Calculated properties

Calculations on RbCd₂InBr₆ (space group C2/c) with r²SCAN+rVV10 yield an electrons per atom (filled shells, In 5p) of 0.9, an electrons per atom (filled shells, Br 4p) of 5.6 and a band centre from the valence band top (filled shells, Br 4p) of -2.46 eV.

Calculations on FePd₃ (space group R3̄m) with DFT (r2SCAN) yield a reflectance (450 nm) of 62 %, a reflectance (550 nm) of 62 %, a reflectance (633 nm) of 65 % and a reflectance (650 nm) of 66 %.

With r²SCAN + SOC, we obtain for GeAs₄S₈ (space group F4̄3m) a valence spin splitting of 0.00 meV and a conduction spin splitting of 0.00 meV.

With hybrid DFT (HSE06), we obtain for Cs6H2Br3Cl (space group C2/m) a calculated least direct gap of 4.36 eV and a calculated band gap with spin-orbit coupling of 4.36 eV.

With r²SCAN+U, we obtain for CrAsO4 (space group Pnma) a hole mass (along c) of 2.8 m_e, a hole mass (along b) of 7.1 m_e and a hole mass (along a) of 7.2 m_e.

With DFT (r2SCAN), we obtain for RhTe₂ (space group C2/m) an absorption of a small sphere in water (400 to 700 nm) of 10 μm²/μm³ and an absorption of a small sphere in water (700 to 1350 nm) of 3.5 μm²/μm³.

Calculations on the Mössbauer hyperfine parameters of 119Sn in SnSbO₄ (space group Cmmm) with DFT (r2SCAN) yield an isomer shift against CaSnO3 or SnO2 (Sn) of 0.23 mm/s, a quadrupole splitting (Sn) of -0.59 mm/s, a field gradient Vzz (Sn) of 6.69 ×10²¹ V/m² and a field gradient's asymmetry (Sn) of 0.64.

With DFT (r2SCAN), we obtain for Y₃ZnAl₃Ge₂ (space group P6̄2m) an interband ε2 (3 eV) of 20 and an interband ε2 (5 eV) of 6.7.

Calculations on Sr₂Pt₄Zn₃Sb (space group P4̄m2) with DFT (r2SCAN) yield a mean Bader charge (Sr) of 1.45 e, a mean Bader charge (Pt) of -1.10 e, a mean Bader charge (Zn) of 0.38 e and a mean Bader charge (Sb) of 0.38 e.

With DFT (r2SCAN), we obtain for Sr2Ni5Ga4 (space group Fmmm) a width of hyperbolic range of 0.00 eV and a mean interband ε2 from 800 to 2500 nm of 42.

Calculations on Pt₇InSb₂ (space group I4/mmm) with DFT (r2SCAN) yield a reflectance (450 nm) of 58 %, a reflectance (550 nm) of 62 %, a reflectance (633 nm) of 66 % and a reflectance (650 nm) of 66 %.

Calculations on Fe5Si (space group Cmmm) with DFT (r2SCAN) yield a magnetic moment of 2.1 μB per atom.

Calculations on CsCuHfSe₂S (space group Cmcm) with r²SCAN+rVV10 yield an energy above hull of 0.0 meV/atom, a cohesive energy of 4.73 eV/atom, a density of 6.29 g/cm³ and a formation energy with spin-orbit coupling of -1.383 eV/atom.

With r²SCAN+rVV10, we obtain for LiSc(IO3)4 (space group P-1) an electron effective mass of 1.20 electron masses.

With DFT (r2SCAN), we obtain for Ti₈MnCu₃ (space group P4/mmm) a colour CIELAB (L*) of 82, a colour CIELAB (a*) of -2, a colour CIELAB (b*) of 5 and a colour CIELAB (C*) of 5.

Calculations on Pb3Ge5Br16 (space group Cm) with r²SCAN+rVV10 yield a mean Bader basin volume (Pb) of 25.3 Å³, a mean Bader basin volume (Ge) of 18.7 Å³ and a mean Bader basin volume (Br) of 38.1 Å³.